Calculated properties

We ran rVV10 on RhInBr$_{6}$ (C2) (remark: doubtful) and found that its harmonic mean of the directional hole effective masses is 1.813 m_e. We ran AFQMC on KCdCl$_{2}$Br (P4/mmm) and found that its cohesive energy (E$_{coh}$) is 2.806 eV per atom. When PdNiTe4 (P2/m) (+6.75% shear strain between [001] and [010]) is calculated with HSE06+D3(BJ), the DOS within ~0.2 eV of E$_{F}$ is 0.350 states/eV per atom, the E$_{strain}$ is 16.62 meV per atom and the shear stress is 3.443 GPa. We ran r²SCAN on Cr$_{2}$NiAu$_{3}$Pd$_{2}$ (Fmmm) and found that its bulk modulus K is 153 GPa. When NbMoS$_{3}$Se (P3m1) is calculated with GFN1-xTB (tight binding) (remark: doubtful: it relaxed to a cell whose proportions differ from the given one's by over 8%), the DOS within ~0.2 eV of E$_{F}$ is 0.788 states/eV per atom. When SnGeO4 (Pmmm) (+1.5% uniaxial strain along [100]) is calculated with MACE-MPA-0 (machine-learned potential), the E$_{strain}$ is 2.194 meV per atom and the σ (uniaxial, tension positive) is 4.154 GPa. When cubic pyrochlore Cd$_{2}$Nb$_{2}$O$_{7}$ is calculated with r²SCAN, the lowest zone-center optical phonon frequency (negative if imaginary) is -99.78 cm^-1, the average ε$_{∞}$ is 5.833, the n$_{avg}$ (long-wavelength limit, mean over directions) is 2.415 and the birefringence (n$_{e}$ − n$_{o}$) is 0.000. When Na$_{2}$LuScSeS$_{3}$ (Pm) is calculated with r2SCAN+SOC, the ΔH$_{f}$ is -2.03 eV per atom. When Cu10CoNi (I4/mmm) is calculated with PET-OMat-S (machine-learned potential), the V/N is 11.6 Å^3/atom. We ran r²SCAN on hexagonal WSi2 (P6222) (-1% uniaxial strain along [1-100]) and found that its a is 4.546 angstrom, its unit-cell parameter c is 6.629 angstrom, its density is 10.02 g/cm³, its average nearest-neighbor distance ⟨d$_{NN}$⟩ is 2.564 angstrom, its smallest first-neighbour distance of silicon is 2.556 angstrom and its maximum first-shell bond length around silicon is 2.665 angstrom. In the lab, unstrained WSi2 (CrSi2 type (C40), P6222) shows a density of 10.12 g/cm³ (X-ray density). In the lab, unstrained WSi2 (CrSi2 type, hexagonal, P6222) shows a = 4.614, c = 6.414 Å (300 K). We ran r²SCAN on MgTiAuZn (F$\bar{4}$3m) (lattice fixed to that of MgZrAuZn) and found that its lowest zone-center optical phonon frequency (negative if imaginary) is 75.67 cm^-1. When Al$_{3}$N$_{2}$Sb (P3m1) is calculated with r²SCAN, the DOS within ~0.2 eV of E$_{F}$ is 0.167 states/eV per atom. We ran LDA on TiVGe$_{4}$ (F222) and found that its ΔH$_{f}$ is -0.39 eV per atom. When TiRu$_{3}$RhAl$_{3}$ (Amm2) is calculated with MACE-MPA-0 (machine-learned potential), the V/N is 13.9 Å^3/atom. We ran r²SCAN on CsI$_{2}$ (C2/m) and found that its lowest zone-center optical phonon frequency (negative if imaginary) is 14.28 cm^-1. When Cu$_{2}$MgSiS$_{4}$ (Pc) is calculated with r²SCAN, the ΔH$_{f}$ is -0.86 eV per atom.